Simulation summary

Sn2ZrBa3O9 (space group P4/mmm), +1.2% biaxial strain in the (001) plane / PBE / effective mass of electrons 0.23 m_e
zinc-blende AlAs (space group F-43m) / mBJ / effective mass of electrons 0.36 m_e; vs observed: electron mass 0.71 m_e (density-of-states, X minimum)
Hf2Si2SO7 (space group Cm) / r2SCAN / effective mass of electrons 1.59 m_e
NaSb (space group P21/c), -2.4% biaxial strain in the (100) plane, other dimensions held / r2SCAN / effective mass of electrons 0.29 m_e